First-principles data

Calculations on the SrZn2P2(10-11) surface (P-3m1, No. 164) (Zn termination above P) with DFT (r2SCAN) yield a tensile surface stress averaged over directions of 0.4 N/m.
Calculations on the CoNi4(10-11) surface (R-3m, No. 166) (half a plane of Co termination above Ni) with DFT (r2SCAN) yield a tensile surface stress averaged over directions of 1.9 N/m.
Calculations on the Ca2YIrO6(10-1) surface (P21/c, No. 14) (O termination above O, O and Ca) with DFT (r2SCAN) yield a tensile surface stress averaged over directions of 2.6 N/m.
With DFT (r2SCAN), we obtain for the Y2Co3Al9(110) surface (Cmcm, No. 63) (Al termination above YCo2Al5) a tensile surface stress averaged over directions of 2.5 N/m.